Computed values

According to r²SCAN, the (001) surface of CoCr2Se4 (C2/m) (5.4 Å film) (remark: doubtful: the cells may differ in a second way, such as a distortion that only some of them made, so their differences needn't come from the stated change) has a total magnetic moment per atom of 1.02 μB per atom.
At the GGA-PBEsol level, Ti3RePd10Cu2 (Pmmm) shows a total magnetic moment per atom of 0.23 μB per atom.
At the r²SCAN level, the intermetallic WCo2Pt(100) surface (I-4m2) (thickness t = 5.5 Å) shows a total magnetic moment per atom of 0.82 μB per atom.
According to TASK, ScCr2Te4 (scandium chromium telluride) (C2/m) has a total magnetic moment per atom of 1.00 μB per atom.
At the GGA-PBEsol level, intermetallic CoPd4 (C2/m) (remark: doubtful: it relaxed to a cell whose proportions differ from the given one's by over 8%) shows a total magnetic moment per atom of 0.61 μB per atom.
According to GGA-PBEsol, the intermetallic Mn2ZnGa(110) surface (Fm-3m) (thickness t = 8.3 Å) has a total magnetic moment per atom of 1.36 μB per atom.
According to SCAN+rVV10, NbMo2CrN2 (niobium molybdenum chromium nitride) (P4mm) (remark: doubtful) has a total magnetic moment per atom of 0.29 μB per atom.
At the HSE level, the (001) surface of TlNiO3 (Pnma) (10.4 Å film) shows a total magnetic moment per atom of 0.20 μB per atom.
At the HSE level, the (110) surface of GdPtSi (gadolinium platinum silicide) (I4_1md) (thickness t = 11.6 Å) shows a total magnetic moment per atom of 2.41 μB per atom.
At the HISS level, Ir4YBiO12 (C2/m) shows a total magnetic moment per atom of 0.33 μB per atom.
According to rVV10, MoTlOI4 (C2) (remark: not the ground state) has a total magnetic moment per atom of 0.14 μB per atom.
According to r²SCAN, the intermetallic Ru2Co3Ni2(11-20) surface (R3m) (thickness t = 6.4 Å) has a total magnetic moment per atom of 1.22 μB per atom.
According to GGA-PBEsol, the intermetallic GdCuCd(10-10) surface (P-62m) (thickness t = 19.2 Å) has a total magnetic moment per atom of 2.45 μB per atom.
At the GGA-PBEsol level, the intermetallic Sc3CoIn2(110) surface (P4/mmm) (thickness t = 9.0 Å) shows a total magnetic moment per atom of 0.00 μB per atom.
According to r2SCAN+rVV10, the (11-20) surface of hexagonal CsVCl3 (P63/mmc) (7.2 Å film) (remark: not the ground state) has a total magnetic moment per atom of 0.60 μB per atom.
According to r2SCAN+rVV10, the intermetallic Sc4NbCo5(101) surface (P4/mmm) (thickness t = 12.1 Å) has a total magnetic moment per atom of 0.37 μB per atom.
At the HISS level, a sheet of UNI (P4/nmm) (1 layer) shows a total magnetic moment per atom of 0.67 μB per atom.
According to LDA, the intermetallic VCr2(001) surface (I4/mmm) (thickness t = 8.6 Å) has a total magnetic moment per atom of 0.61 μB per atom.
At the r²SCAN level, the (11-20) surface of SrRuNiO6 (strontium ruthenium nickel oxide) (P312) (thickness t = 10.0 Å) shows a total magnetic moment per atom of 0.22 μB per atom.
At the LDA level, the (100) surface of Rb2MnHgCl6 (rubidium manganese mercury chloride) (Fm-3m) (thickness t = 14.4 Å) (remark: not the ground state) shows a total magnetic moment per atom of 0.50 μB per atom.
According to HSE12, the (100) surface of Mg2MnSe3 (magnesium manganese selenide) (Imm2) (thickness t = 8.4 Å) (remark: not the ground state) has a total magnetic moment per atom of 0.83 μB per atom.
At the HISS level, intermetallic Pt2NiAg (R-3m) shows a total magnetic moment per atom of 0.45 μB per atom.
At the HSE level, the (11-20) surface of Cr2InCl6 (chromium indium chloride) (P-31m) (thickness t = 12.4 Å) shows a total magnetic moment per atom of 0.78 μB per atom.
At the MS-PBEl level, intermetallic FeIr2Pt (I-4m2) shows a total magnetic moment per atom of 0.86 μB per atom.